Simulation summary

Calculations on the gas-phase dissociative ionization e⁻ + IrCl2(OH) → IrCl2⁺ + OH + 2 e⁻ with ωB97M-V//ωB97X-D3(BJ) (remark: not checked against measurements; a ground state's spin is unsure) yield a 0 K thermochemical limit for the reaction of 12.55 eV.
Calculations on the electron-induced dipolar dissociation of gaseous AlCl2(NH2) into Cl⁻ and AlCl(NH2)⁺ with PBE0-D3(BJ)//ωB97X-D3(BJ) (remark: not checked against measurements) yield a 0 K thermochemical limit for the reaction of 8.82 eV.
With B2GP-PLYP-D3(BJ)//ωB97X-D3(BJ), we obtain for the gas-phase dissociative ionization e⁻ + ZrF(NMe2)2 → Zr(NMe2)2⁺ + F + 2 e⁻ (remark: not checked against measurements) a 0 K thermochemical limit for the reaction of 12.31 eV.
Calculations on the gas-phase dissociative electron attachment e⁻ + SnMeCl3 → SnCl3⁻ + CH3 with ωB97M-V//ωB97X-D3(BJ) (remark: not checked against measurements) yield a 0 K thermochemical limit for the reaction of -1.17 eV.
With r2SCAN-D4//ωB97X-D3(BJ), we obtain for the gas-phase dissociative electron attachment e⁻ + WPhCl5 → WPhCl4 + Cl⁻ (remark: not checked against measurements) a 0 K thermochemical limit for the reaction of -1.47 eV.
Calculations on electron-impact ion-pair formation from gas-phase Se(SH) giving Se⁺ + SH⁻ with PBE0-D3(BJ)//ωB97X-D3(BJ) (remark: not checked against measurements) yield a 0 K thermochemical limit for the reaction of 10.37 eV.
With ωB97M-V//ωB97X-D3(BJ), we obtain for the gas-phase dissociative electron attachment e⁻ + LaOF → LaF + O⁻ (remark: not checked against measurements; spin-contaminated) a 0 K thermochemical limit for the reaction of 5.79 eV.
With PBE0-D3(BJ)//ωB97X-D3(BJ), we obtain for the gas-phase ion-pair formation e⁻ + GeMe(OH) → GeMe⁺ + OH⁻ + e⁻ (remark: not checked against measurements) a 0 K thermochemical limit for the reaction of 9.71 eV.
With r2SCAN-D4//ωB97X-D3(BJ), we obtain for the gas-phase dissociative electron attachment e⁻ + MoOClBr → MoOCl + Br⁻ (remark: not checked against measurements) a 0 K thermochemical limit for the reaction of 0.54 eV.
Calculations on the gas-phase dissociative ionization e⁻ + Ti(C5Me5)(OMe)3 → Ti(C5Me5)(OMe)2 + OCH3⁺ (rearranged) + 2 e⁻ with r2SCAN-D4//ωB97X-D3(BJ) (remark: not checked against measurements) yield a 0 K thermochemical limit for the reaction of 11.17 eV.
Calculations on the gas-phase ion-pair formation e⁻ + AsMe2(NCO) → AsMe(NCO)⁺ + CH3⁻ + e⁻ with r2SCAN-D4//ωB97X-D3(BJ) (remark: not checked against measurements) yield a 0 K thermochemical limit for the reaction of 10.62 eV.
With B2GP-PLYP-D3(BJ)//ωB97X-D3(BJ), we obtain for the gas-phase DEA reaction ClO3F + e⁻ → ClO2F + O⁻ (remark: not checked against measurements) a 0 K thermochemical limit for the reaction of 0.61 eV.
With B2GP-PLYP-D3(BJ)//ωB97X-D3(BJ), we obtain for the F-loss channel forming MoS⁻ in DEA to gaseous MoSF (remark: not checked against measurements) a 0 K thermochemical limit for the reaction of 4.21 eV.
With B2GP-PLYP-D3(BJ)//ωB97X-D3(BJ), we obtain for the EI fragmentation HfCl4(CO) + e⁻ → [CO]⁺ + HfCl4 + 2e⁻ (gas phase) (remark: not checked against measurements) a 0 K thermochemical limit for the reaction of 14.31 eV.
With r2SCAN-D4//ωB97X-D3(BJ), we obtain for the gas-phase dissociative electron attachment e⁻ + In(C5Me5) → In⁻ + C5Me5 (remark: not checked against measurements; an atom's spin-orbit lowering may be too small) a 0 K thermochemical limit for the reaction of 2.28 eV.
Calculations on the gas-phase DI channel e⁻ + SiH2Cl2 → 2e⁻ + SiH2Cl⁺ + Cl with CCSD(T)//ωB97X-D3(BJ) (remark: not checked against measurements) yield a 0 K thermochemical limit for the reaction of 12.56 eV.
Calculations on the electron-induced loss of a singly charged bromine cation from gas-phase ZrOBr2 leaving neutral ZrOBr and 2 free electrons with B2GP-PLYP-D3(BJ)//ωB97X-D3(BJ) (remark: not checked against measurements) yield a 0 K thermochemical limit for the reaction of 16.14 eV.
With PBE0-D3(BJ)//ωB97X-D3(BJ), we obtain for the gas-phase DEA reaction RhClBr2 + e⁻ → RhClBr + Br⁻ (remark: not checked against measurements; a ground state's spin is unsure) a 0 K thermochemical limit for the reaction of -1.60 eV.
Calculations on the gas-phase dissociative electron attachment e⁻ + ZrEt4 → ZrEt3⁻ + C2H5 with ωB97M-V//ωB97X-D3(BJ) (remark: not checked against measurements) yield a 0 K thermochemical limit for the reaction of 2.53 eV.
Calculations on the gas-phase dissociative ionization e⁻ + AlCl2(OH2) → AlCl(OH2)⁺ + Cl + 2 e⁻ with ωB97M-V//ωB97X-D3(BJ) (remark: not checked against measurements) yield a 0 K thermochemical limit for the reaction of 11.03 eV.
Calculations on the gas-phase DEA reaction OsOCl + e⁻ → OsCl + O⁻ with ωB97M-V//ωB97X-D3(BJ) (remark: not checked against measurements; unsure, as CCSD(T) disagrees) yield a 0 K thermochemical limit for the reaction of 4.37 eV.
Calculations on the gas-phase dissociative electron attachment e⁻ + Ru(acac)2(CO) → Ru(acac)2⁻ + CO (acac: acetylacetonato) with PBE0-D3(BJ)//ωB97X-D3(BJ) (remark: not checked against measurements) yield a 0 K thermochemical limit for the reaction of 0.83 eV.
Calculations on the gas-phase dissociative electron attachment e⁻ + SeMe(NCO) → Se(NCO) + CH3⁻ with CCSD(T)//ωB97X-D3(BJ) (remark: not checked against measurements) yield a 0 K thermochemical limit for the reaction of 2.55 eV.
Calculations on the electron-induced loss of a singly charged bromine cation from gas-phase CFClBr leaving neutral CFCl and 2 free electrons with ωB97M-V//ωB97X-D3(BJ) (remark: not checked against measurements) yield a 0 K thermochemical limit for the reaction of 13.44 eV.